Computed values

According to HSE06, Li substituting for Ni (site 3 of 3) in Fe4Pt2Pd5Ni5 (Cm) (20% Li) has a mean density of states in a window of roughly ±0.4 eV centred on E_F of 0.290 states/eV per atom, a near-E_F spin polarization of -32.08 %, a M_tot per cell of 19.61 μ_B and a maximum local spin moment of 3.627 μ_B.
At the HSE06 level, the (110) surface of InGaSb2 (Pmc21) (7.7 Å film) shows an E_vac − E_CBM of 3.7 eV.
At the HSE06 level, BaH2O7Br2 (C2/c) shows a cell parameter a of 13.01 Å, a lattice parameter b of 8.091 Å, a cell parameter along the c axis of 9.052 Å and a lattice parameter β (conventional cell) of 131.7 degrees.
At the r2SCAN+D3(BJ) level, I4 Ti1 Zr1 (Cm) shows an average layer-to-layer distance of 7.367 Å.
At the r2SCAN level, As1 B2 P1 (P-4m2) shows an onset energy of strong light absorption (abs. coeff. 10/μm) of 3.631 eV, a reflectivity R(λ = 589 nm) of 27.46 %, a refractive index at a wavelength of 589 nm of 3.202, an extinction coefficient k at 589 nm of 0.019, a refractive index at a wavelength of 193 nm of 3.009 and an extinction coefficient k at 193 nm of 3.933.
According to PBEsol, a neutral Fe vacancy defect in Al3 Fe1 Rh2 (P4/mmm) (24-atom cell) has a mean density of states in a window of roughly ±0.4 eV centred on E_F of 0.423 states/eV per atom.
At the PBEsol level, a film with its surfaces parallel to the (110) planes of Cd1 Sb2 Sn1 (about 14 Å thick, with As for the outermost Sb) shows an E_vac − E_CBM of 4.4 eV.
According to r2SCAN, the (010) face of Fe4 Mn1 (Fmmm) (5.9 Å film) (remark: doubtful) has a workfunction of 4.9 eV.
According to r2SCAN+SOC, Na substituting for Ag in Pd2AgTe4 (Fd-3m) (1 in 8) (remark: doubtful: it includes the strain energy of another functional's geometry) has a ΔE_sub of -0.8 eV.
According to HSE06, As1 Cs1 H2 (Cm) has a ΔH_f of -0.3 eV atom⁻¹.
According to BEEF-vdW, Se on the S site in La6 S2 Sb1 Te3 (C2/m) (1 in 6) has a mean density of states in a window of roughly ±0.4 eV centred on E_F of 0.684 states/eV per atom.
At the PET-OMAD-S (machine-learned potential) level, the (110) face of Al1 Rh4 (I4/m) (8.4 Å film) shows an E_surf of 2.7 J/m^2.
According to r2SCAN, the (110) face of Ni2 Pd1 Sc3 (P4/mmm) (9.0 Å film) has a mean nearest-neighbour (NN) spacing of 2.610 Å, a z_max − z_min of the slab's atomic positions of 6.889 Å and a minimum interatomic distance of 2.490 Å.
At the HSE06 level, K4Ba4Hg4Bi3Sb (P-43m) shows a volumetric mass density of 6.282 g cm⁻³, a mean nearest-neighbour (NN) spacing of 3.633 Å, a cell parameter a of 8.418 Å, a mean interatomic distance between bismuth and its 8 nearest neighbouring atoms of 3.652 Å and a mean interatomic distance between antimony and its 8 nearest neighbouring atoms of 3.625 Å.
At the r2SCAN level, Ru4 Sc3 V1 (P4/mmm) shows a cell parameter a of 3.120 Å, a cell parameter along the c axis of 12.74 Å, a volumetric mass density of 7.904 g cm⁻³, a mean nearest-neighbour (NN) spacing of 2.678 Å and a minimum interatomic distance of 2.618 Å.
According to PBEsol, Dy3 In5 Pd1 (P-62m) has a mean density of states in a window of roughly ±0.4 eV centred on E_F of 1.930 states/eV per atom, a near-E_F spin polarization of -78.43 % and a maximum local spin moment of 4.601 μ_B.
According to PBEsol, the (010) face of Co1 Hf2 Si2 (C2/m) (5.8 Å film) has a computed energy band gap of 0.0 eV.
At the SCAN+rVV10 level, Br5 In1 K4 (I4/m) (remark: doubtful: it includes the strain energy of another functional's geometry) shows a ΔH_f of -1.8 eV atom⁻¹.
According to rev-vdW-DF2, Sn on the Bi site in Bi2 Ca1 Li2 Na2 (R-3m) (1 in 8) (remark: doubtful: it includes the strain energy of another functional's geometry) has a ΔE_sub of 1.0 eV.
At the PBEsol level, a neutral Mo vacancy defect (site 2 of 4) in Ag1 Mo7 (C2/m) (32-atom cell, Ag-rich) shows a formation enthalpy of 2.4 eV.
According to PBEsol, a neutral Ba vacancy defect in Ba4 Li1 O12 Ta3 (Im-3m) (40-atom cell) has a M_tot per cell of 2 μ_B and a maximum local spin moment of 0.162 μ_B.
At the r2SCAN+rVV10 level, Ni on the Ir site in D019 WIr3 (1 in 18) shows a mean density of states in a window of roughly ±0.4 eV centred on E_F of 0.565 states/eV per atom.
At the SevenNet-0 (machine-learned potential) level, NbPtCu4 (F-43m) shows a ΔH_f of -0.1 eV atom⁻¹.
At the PBEsol level, As1 Sb1 Se2 U2 (P2_1/m) shows a volume of 22 Å^3/atom.
At the LDA level, P on the S site in H1 I1 Na2 S1 (P2_1/m) (1 in 8) (remark: doubtful: differences from other cells or methods may come from unequal k-meshes, smearings or other settings) shows a maximum local spin moment of 0.320 μ_B.
At the AM05 level, Ru on the Ir site in Ir1 Sc2 (Fd-3m) (1 in 8) shows a mean density of states in a window of roughly ±0.4 eV centred on E_F of 0.826 states/eV per atom.
At the r2SCAN level, AuCu3Zn4 (P4/mmm) shows a cell parameter a of 3.873 Å and a cell parameter along the c axis of 7.090 Å.
According to PBEsol, the (10-10) face of P1 Rh1 Ti1 (P-62m) (5.4 Å film) (remark: doubtful: the cell's symmetry or starting geometry may have kept it from a lower structure) has an E_surf of 2.5 J/m^2.
At the HSE06 level, a (0001) film of MgAg3Zn3 (about 9 Å thick (on the ordered crystal's own axes), with Au for the outermost Ag) shows a workfunction of 4.5 eV.
According to r2SCAN, a (001) film of La2Au4Ag3 (about 7 Å thick (on the ordered crystal's own axes)) has a mean density of states in a window of roughly ±0.2 eV centred on E_F of 0.469 states/eV per atom.
According to r2SCAN, Zr on the Bi site (6-fold site) in bismuth dioxide (BiO2) (C2/c) (1 in 12) has a computed widest DOS gap near the Fermi level E_F of 1.722 eV and a computed ε(lowest unoccupied) − ε(highest occupied) of 0.000 eV. As measured, undoped BiO2 (monoclinic, C2/c) has an optical gap of 2.0 eV (powder, UV-Vis diffuse reflectance).
According to r2SCAN, neutral Ga on the As site in As1 Ga1 Pt5 (P4/mmm) (28-atom cell) has a mean density of states in a window of roughly ±0.4 eV centred on E_F of 0.346 states/eV per atom.